DFT results

crystal; symmetry; case; functional; result
titanium niobium copper germanide (TiNb3CuGe); C2; -; DFT-r2SCAN; volume per atom 16.3 A^3/atom
TbTl3; Pm-3m; -; DFT-PBEsol; "fully quasi-harmonic average linear thermal expansivity at 300 K using the PBEsol functional 23.4 ×10⁻⁶ K⁻¹; magnitude ratio of negative to positive mode contributions to the CTE at 300 K (PBEsol) 0.0 %; isentropic temperature-pressure coefficient (PBEsol, 300 K) 10.9 K/GPa"
SbOI (antimonyl iodide); Cmce; -; vdW-DF3-opt2; formation energy from the elements -0.94 eV per atom
ScTe (scandium monotelluride); Fm-3m; -; DFT-r2SCAN; formation energy from the elements -1.26 eV per atom
zirconium titanium nitride (ZrTiN2); R-3m; -; linear response in r2SCAN; λ_ep 0.82
La3Sb; Pm-3n; -; DFT-r2SCAN; calculated E_g 0.00 eV
SrPtGa intermetallic; Pnma; -; DFT-r2SCAN; "photon-energy span of the hyperbolic band 0.00 eV; chroma C* 6; L* colour parameter 76; a* -4; b* color value (+ yellow, − blue) 4; plasma energy (minimum over polarisation directions) 3.41 eV"
CaNiAsH2; P6_3/mmc; -; DFT-r2SCAN; net magnetic moment μ 0.00 μB/atom
hafnium gold carbide (Hf2AuC); P6_3/mmc; -; DFT-r2SCAN; "ρ_calc 14.35 g/cm³; cohesion energy 6.72 eV per atom; density of states at the Fermi energy 0.744 per eV per atom"
Ni3SnBiS2; R-3m; -; phonons alone in PBEsol, at 300 K; electron mean free path at 300 K 11.1 nm
FeSi-type PtAl; -; -; DFT-r2SCAN; volume per atom 14.5 A^3/atom
defect chalcopyrite zinc thiogallate; I-4; temperature: 300, doping: 19; r2SCAN's bands with HSE06's correction to the gap (without spin-orbit coupling); calculated band gap of the band structure used (negative for band overlap) 3.50 eV